## tetragonal GeSi3 (P-4m2, tetragonal), Cu in an interstitial position, alloy with ordered site occupancies
DD-RSH-CAM results
shortest Cu–Si separation, defect charge +1: 2.46 Å
shortest Cu–Si separation, defect charge 0: 2.40 Å

## gas-phase dissociative ionization e⁻ + BMe(AsH3) → B(AsH3)⁺ + CH3 + 2 e⁻
B2GP-PLYP-D3(BJ)//ωB97X-D3(BJ) results
remark: not checked against measurements; a ground state's spin is unsure
0 K thermochemical limit for the reaction: 10.44 eV

## product-side complex in the gas-phase protolytic ligand exchange IrCl(CO)3 + CH3OH → Ir(CH3O)(CO)3 + HCl, calculated as a singlet
PBE0-D3(BJ)//ωB97X-D3(BJ) results
remark: not checked against measurements
enthalpy relative to the separated reactants at 298 K: 44.4 kJ mol⁻¹

## amorphous SiO2 surface with an OH density of 4.1 nm⁻², tricarbonyl(trimethylenemethane)ruthenium adsorbed on a full inhibitor layer of 1,3-dimethylimidazol-2-ylidene (bound by IMe + H* → C5H9N2*; 0.7 per nm²), surface cell area 1.45 nm², p = 10 Pa
transition-state theory on rev-vdW-DF2//r²SCAN+rVV10 results
remark: not checked against measurements; one patch of a glass that a learned potential made; the slab has a lower form; with estimated vibrations
log10 of the fractional coverage of physisorbed or chemisorbed intact molecules in equilibrium with the gas at 250 °C, not counting reactions: -8.3